Computed values

Formula, Space group, System, Method, Remark, Result
tetragonal Ir2YGeP, No. 107, -, vdW-DF2, -, DOS near EF (about ±0.2 eV) 0.373 states/eV per atom
orthorhombic Al3Rh5, No. 65, -, SCAN+rVV10, -, DOS near EF (about ±0.2 eV) 0.511 states/eV per atom
cubic VCo, No. 221, uniaxial strain ∥ [110]: +1%, PBEsol+SOC, -, DOS near EF (about ±0.2 eV) 1.088 states/eV per atom; largest local magnetic moment (spin contribution) 1.175 μ_B; maximum magnitude of the site-projected orbital moment 0.038 μ_B
Ni2PdCuSn4, P-3m1, -, LAK, -, DOS near EF (about ±0.2 eV) 0.457 states/eV per atom
cubic PdPt7, No. 225, P = 12 GPa, DFT-PBEsol, -, DOS near EF (about ±0.2 eV) 1.713 states/eV per atom
trigonal TaHf5SiC3, No. 156, -, r²SCAN+rVV10, -, DOS near EF (about ±0.2 eV) 0.424 states/eV per atom
CsNaBi3, Fmmm, -, DFT-r2SCAN, -, DOS near EF (about ±0.2 eV) 0.320 states/eV per atom
monoclinic Ga4InCu2, No. 12, "(100) biaxial strain, ε = -1.5%", vdW-DF-cx, -, DOS near EF (about ±0.2 eV) 0.325 states/eV per atom
tetragonal PbVHf2, No. 123, -, DFT-HSE06, -, DOS near EF (about ±0.2 eV) 0.449 states/eV per atom; average Fermi velocity 5.571 10⁵ m/s
monoclinic Bi2AsSe2, No. 12, keeping the Sb2AsSe2 lattice, r²SCAN+D3(BJ), -, DOS near EF (about ±0.2 eV) 0.030 states/eV per atom
tetragonal Ta2PbBaO6, No. 123, -, DFT-HSE06, -, DOS near EF (about ±0.2 eV) 0.214 states/eV per atom
CaCrBr6, R-3, -, DFT-PBEsol, -, DOS near EF (about ±0.2 eV) 0.542 states/eV per atom; spin polarization near the Fermi level 91.63 %; Voigt–Reuss–Hill shear modulus 11.55 GPa; aggregate Young's modulus Y (VRH) 30.20 GPa; elastic stiffness c11 41.42 GPa; elastic stiffness c12 15.73 GPa
orthorhombic Al2B2NAs3, No. 38, keeping the Ga2B2NAs3 lattice, optB88-vdW, -, DOS near EF (about ±0.2 eV) 0.140 states/eV per atom
rhombohedral PrRbSe2, No. 166, P = 2 GPa, mBEEF, doubtful, DOS near EF (about ±0.2 eV) 0.767 states/eV per atom
cubic Cu5Lu, -, -, DFT-r2SCAN, -, DOS near EF (about ±0.2 eV) 0.539 states/eV per atom
monoclinic TiTe3, No. 11, uniaxial strain ∥ [100]: +3%, r²SCAN+D3(BJ), -, "DOS near EF (about ±0.2 eV) 0.327 states/eV per atom; uniaxial stress (+ tensile, − compressive) 1.819 GPa"
Sr2CaNbO6, C2/m, -, DFT-PBEsol, -, DOS near EF (about ±0.2 eV) 1.115 states/eV per atom
cubic W3Ta5, No. 229, -, DFT-HSE06, -, DOS near EF (about ±0.2 eV) 0.822 states/eV per atom
orthorhombic InAg7, No. 47, keeping the Ag7Al lattice, DFT-r2SCAN, -, DOS near EF (about ±0.2 eV) 0.252 states/eV per atom; Voigt–Reuss–Hill shear modulus 31.87 GPa; aggregate Young's modulus Y (VRH) 88.35 GPa; Poisson's ratio νH in the Hill approximation 0.386; longitudinal acoustic velocity (polycrystalline average) 4.025 km s⁻¹; transverse sound velocity vt of the polycrystalline aggregate 1.733 km s⁻¹
CaCo2Pb2, I4/mmm, -, DFT-HSE06, -, DOS near EF (about ±0.2 eV) 0.243 states/eV per atom; Voigt–Reuss–Hill shear modulus 31.27 GPa; aggregate Young's modulus Y (VRH) 82.18 GPa; elastic stiffness c11 120.6 GPa; elastic stiffness c12 36.44 GPa; elastic stiffness c13 56.68 GPa
monoclinic Fe2HfYCGe2, No. 8, P = 2.5 GPa, DFT-r2SCAN, -, DOS near EF (about ±0.2 eV) 0.455 states/eV per atom
tetragonal In5N3As2, No. 139, P = 3 GPa, DFT-r2SCAN, "doubtful: the k-mesh, or the interpolation on it, may be too coarse", DOS near EF (about ±0.2 eV) 0.349 states/eV per atom
cubic MgCoRuZr, No. 216, -, vdW-DF2, -, DOS near EF (about ±0.2 eV) 0.745 states/eV per atom; average Fermi velocity 3.908 10⁵ m/s
Mo2RhPt, Cmmm, -, WC, -, DOS near EF (about ±0.2 eV) 0.748 states/eV per atom; average Fermi velocity 4.573 10⁵ m/s